Simulation summary

Measurements on NbN (cubic, Fm-3m) at ambient pressure find a density of 8.47 g/cm³ (298 K). Measurements on NbN (δ, NaCl type, Fm-3m) at ambient pressure find a = 4.388 Å (N-deficient, NbN0.88-NbN0.98).
Q: What does PBEsol give for NbN in Fm-3m, cubic (at 1.5 GPa)?
A: The lattice parameter along the a axis is 4.372 Å, the theoretical density is 8.498 g/cm3, the mean distance to the closest neighbouring atom is 2.186 Å, the minimum distance from Nb to its nearest neighbors is 2.186 Å, the longest center-to-vertex distance in the Nb coordination polyhedron is 2.186 Å and the relative change in volume ΔV/V0 is -0.443 %.